Simulation summary

When a V_O-Zr_Hf pair in baddeleyite-type hafnium oxide (at the O site with 4 Hf neighbors (average distance 2.20 Å), spin moment 0 μB in the 0 charge state and 1 μB in the -1 charge state) is calculated with HISS, the mass-weighted displacement ΔQ between charge states 0 and -1 is 1.97 amu^½ Å and the maximum atomic displacement between charge states 0 and -1 is 0.12 Å.
We ran HISS on Sc_Si in diamond cubic silicon (total spin moment of 1 μB in the 0 charge state and 0 μB in the -1 charge state) and found that its mass-weighted displacement ΔQ between charge states 0 and -1 is 3.00 amu^½ Å and its maximum atomic displacement between charge states 0 and -1 is 0.36 Å.
We ran DD-r2SCAN on C_i in zinc-blende GeSi (ordered-alloy cell, N↑ − N↓ equivalent to 0 μB with defect charge 0 and 1 μB with defect charge -1) and found that its mass-weighted displacement ΔQ between charge states 0 and -1 is 2.33 amu^½ Å and its maximum atomic displacement between charge states 0 and -1 is 0.25 Å.
We ran HSE06 on N_O in alpha-quartz silica (total spin moment of 1 μB in the 0 charge state and 0 μB in the -1 charge state) and found that its mass-weighted displacement ΔQ between charge states 0 and -1 is 1.68 amu^½ Å and its maximum atomic displacement between charge states 0 and -1 is 0.14 Å.
When interstitial H in β-Si3N4 (P63/m) (net spin 0 μB at charge +1 and 1 μB at charge 0, in a metastable form at charge +1) is calculated with HSE06 (remark: one charge is never the lowest (negative U)), the mass-weighted displacement ΔQ between charge states +1 and 0 is 1.92 amu^½ Å and the maximum atomic displacement between charge states +1 and 0 is 1.18 Å.
We ran DD-r2SCAN on Ir_Al in alpha-alumina (total spin moment of 2 μB in the -2 charge state and 1 μB in the -3 charge state) (remark: one charge is never the lowest (negative U); the spin is unsure) and found that its mass-weighted displacement ΔQ between charge states -2 and -3 is 10.83 amu^½ Å and its maximum atomic displacement between charge states -2 and -3 is 0.78 Å.
When a V_O-Sn_In pair in InGaZnO4 (IGZO) (P2/m, no. 10) (ordered-cation model, In site coordinated by 6 O at 2.19 Å on average and O site by 3 In and 1 Zn at 2.12 Å on average, total magnetization 1 μB (q = +2) and 0 μB (q = +1)) is calculated with HISS (remark: one charge is never the lowest (negative U); the pair isn't bound at some charges), the mass-weighted displacement ΔQ between charge states +2 and +1 is 3.64 amu^½ Å and the maximum atomic displacement between charge states +2 and +1 is 0.23 Å.
When V_Si in Si2N2O (disilicon dinitride oxide) (Cmc2_1, no. 36) (net spin moment: 1 μB for charge -1, 0 μB for charge -2, metastable defect configuration for charge -2) is calculated with r²SCAN (remark: one charge is never the lowest (negative U)), the mass-weighted displacement ΔQ between charge states -1 and -2 is 1.51 amu^½ Å and the maximum atomic displacement between charge states -1 and -2 is 0.15 Å.
We ran HSE06 on Mg on Si's site next to a vacancy of C in 4H-SiC (P63mc) (on the hexagonal site of C and the quasi-cubic site of Si, net spin 1 μB at charge -1 and 0 μB at charge -2, in a metastable form at charge -1) and found that its mass-weighted displacement ΔQ between charge states -1 and -2 is 1.27 amu^½ Å and its maximum atomic displacement between charge states -1 and -2 is 0.13 Å.
We ran DD-r2SCAN on Hg_Zr in monoclinic zirconia (net spin moment: 1 μB for charge +1, 0 μB for charge 0, metastable defect configuration for charge +1) and found that its mass-weighted displacement ΔQ between charge states +1 and 0 is 2.55 amu^½ Å and its maximum atomic displacement between charge states +1 and 0 is 0.17 Å.
We ran r²SCAN on H_i in 2H-aluminum nitride (net spin moment: 0 μB for charge +1, 1 μB for charge 0, metastable defect configuration for charge +1) (remark: one charge is never the lowest (negative U)) and found that its mass-weighted displacement ΔQ between charge states +1 and 0 is 1.96 amu^½ Å and its maximum atomic displacement between charge states +1 and 0 is 1.04 Å.
When Pt_Ga in β-gallium oxide (C2/m, no. 12) (at the Ga site with 6 O neighbors (average distance 2.00 Å), spin moment 1 μB in the 0 charge state and 0 μB in the -1 charge state) is calculated with r²SCAN (remark: one charge would lose its carrier to a band), the mass-weighted displacement ΔQ between charge states 0 and -1 is 3.05 amu^½ Å and the maximum atomic displacement between charge states 0 and -1 is 0.46 Å.
When V_Hf in hafnon (hafnium silicate) (total spin moment of 0 μB in the 0 charge state and 1 μB in the -1 charge state) is calculated with r²SCAN (remark: one charge is never the lowest (negative U)), the mass-weighted displacement ΔQ between charge states 0 and -1 is 5.89 amu^½ Å and the maximum atomic displacement between charge states 0 and -1 is 0.87 Å.
We ran HISS on Ru on Ga's site in zinc-blende GaP (F-43m) (net spin 1 μB at charge 0 and 2 μB at charge -1) (remark: the spin is unsure) and found that its mass-weighted displacement ΔQ between charge states 0 and -1 is 2.12 amu^½ Å and its maximum atomic displacement between charge states 0 and -1 is 0.12 Å.
When a V_N-In_Ga pair in wurtzite gallium nitride (total spin moment of 0 μB in the +1 charge state and 1 μB in the 0 charge state) is calculated with HISS, the mass-weighted displacement ΔQ between charge states +1 and 0 is 2.65 amu^½ Å and the maximum atomic displacement between charge states +1 and 0 is 0.15 Å.
We ran HSE06 on Co_Ge in diamond-cubic germanium (Fd-3m, no. 227) (total spin moment of 0 μB in the +1 charge state and 1 μB in the 0 charge state) (remark: may be a broken-symmetry spin state; one charge would lose its carrier to a band; this level is far from its measurements) and found that its mass-weighted displacement ΔQ between charge states +1 and 0 is 0.88 amu^½ Å and its maximum atomic displacement between charge states +1 and 0 is 0.02 Å.